DFT results

Calculations on RbVBr6 [F-43m] with HSE06 yield a calculated band gap of 1.4 eV.